Calculated properties

r2SCAN meta-GGA predicts that AgCu2SbS4 (space group I-42m) has a magnetic moment of 0.0 μB/atom. r2SCAN+rVV10 predicts that Co8Ni (space group I4/mmm) has a magnetic moment of 1.7 μB/atom. r2SCAN meta-GGA gives Tb3Pt2Cd3 (space group P-62m) (remark: 4f moments left out) a magnetic moment of 0.0 μB/atom. r2SCAN meta-GGA gives Ta3AlC (space group Cmcm) a magnetic moment of 0.0 μB/atom. r2SCAN meta-GGA predicts that RbScS2 (space group R-3m) has a magnetic moment of 0.0 μB/atom. HSEsol gives Rb2Pb2O3 (space group I213) a magnetic moment of 0.0 μB/atom. r2SCAN meta-GGA predicts that ZnNi2O3(O2) (space group C2/m) (remark: the magnetic order is undecided) has a magnetic moment of 0.2 μB/atom. HSE06 hybrid DFT predicts that Mn2V3O8 (space group P63) has a magnetic moment of 0.0 μB/atom. r2SCAN+rVV10 gives bismuthinite (Bi2S3) (space group Pnma) a magnetic moment of 0.0 μB/atom. r2SCAN meta-GGA predicts that Co2FeSi (space group Fm-3m) has a magnetic moment of 1.5 μB/atom. In experiments on Co2FeSi (Fm-3m), the saturation moment per atom is 1.5 μB (L2_1, 5 K, bulk, prepared at 1000 C). r2SCAN meta-GGA predicts that LiCaN (space group Pnma) has a magnetic moment of 0.0 μB/atom. r2SCAN meta-GGA predicts that SrZrN2 (space group I41/amd) has a magnetic moment of 0.0 μB/atom. r2SCANh predicts that Na2Pb3S4 (space group C2/c) has a magnetic moment of 0.0 μB/atom. r2SCAN meta-GGA gives Co7Ge (space group Pmm2) a magnetic moment of 1.5 μB/atom. r2SCAN meta-GGA predicts that CaZr(BO3)2 (space group R-3) has a magnetic moment of 0.0 μB/atom. r2SCAN+U gives Ba2MnO4 (space group I4/mmm) a magnetic moment of 0.0 μB/atom.